First-principles data

| Compound | System | Method | Remark | Result |
|---|---|---|---|---|
| slab model of the orthorhombic Pca21 HfO₂ (010) surface (free-standing, 6 cation layers) | polar axis c, with 1 × (O replaced by 2 Cl) on each face per 26 Å² cell | one-shot HSE06 on r2SCAN+rVV10 orbitals and geometries | not checked against measurements; the k-mesh can miss a band edge | ionization energy averaged over both surfaces 8.35 eV; average electron affinity (EA) of the top and bottom surfaces 3.63 eV; theoretical E_gap (counting any surface states) 4.72 eV |
| slab model of the monoclinic ZrO₂ (010) surface (P21/c, free-standing, 5 cation layers) | bare | HSE06 on r2SCAN+rVV10 geometries | not checked against measurements; it may have no barrier to the lower form; only metastable; the k-mesh can miss a band edge | ionisation energy on the higher-vacuum-level side 8.52 eV; surface ionization potential on the side where the vacuum level lies lower 8.39 eV; EA (higher-vacuum-level surface) 3.82 eV; electron affinity (EA) on the lower-vacuum-level side 3.69 eV; theoretical E_gap (counting any surface states) 4.70 eV |
| slab model of the orthorhombic Pca21 Hf₀.₅Zr₀.₅O₂ (011) surface (free-standing, 8 cation layers) | polar axis c, Hf and Zr in alternate planes, with 1 × (OH⁻ added on the positive face and H⁺ added on the negative face) per 37 Å² cell | one-shot HSE06 on r2SCAN+rVV10 orbitals and geometries | not checked against measurements; sensitive to the arrangement of H; the k-mesh can miss a band edge | ionization energy (IE) of the surface toward which the polarization points 7.78 eV; IE of the P⁻ face 6.53 eV; depth of the conduction band minimum below the vacuum level of the positive polar face 2.62 eV; electron affinity of the negative polar surface 1.37 eV; theoretical E_gap (counting any surface states) 5.16 eV |